With one-shot HSE06 on r2SCAN+rVV10 orbitals and geometries, we obtain for an unsupported 6-cation-layer (001) slab cleaved from ferroelectric o-Hf0.5Zr0.5O2 (Pca21) (polar axis c, Hf and Zr in alternate planes, with 1 × (O replaced by N on the positive face and O replaced by F on the negative face) per 26 Å² cell) (remark: this method missed its lab check; the k-mesh can miss a band edge) a depth of the bulk valence band maximum below the vacuum level of the positive polar face of 8.85 eV and an ionisation energy from the bulk band edge (polarisation's negative face) of 8.40 eV.
Calculations on a free-standing (001) film of 6 cation layers cut from monoclinic (P21/c) HfO2 (with 2 NH3 taken up on each face per 26 Å² cell) with one-shot HSE06 on r2SCAN+rVV10 orbitals and geometries (remark: this method missed its lab check; sensitive to the arrangement of H; the k-mesh can miss a band edge) yield an ionization energy from the bulk VBM averaged over both surfaces of 5.29 eV.
Calculations on a slab model of the antipolar orthorhombic Pbca ZrO2 (010) surface (free-standing, 2 cation layers) (indexed on a 10.1 × 5.3 × 5.1 Å cell, bare) with r2SCAN+rVV10 (remark: not checked against measurements; the film left that phase as it relaxed, and what it became depends on the search; the k-mesh can miss a band edge) yield a two-surface average ionization energy (IE) of 8.19 eV, a depth of the conduction band minimum below the vacuum level, averaged over both faces of 4.01 eV and a calculated band-gap energy (counting any surface states) of 4.18 eV.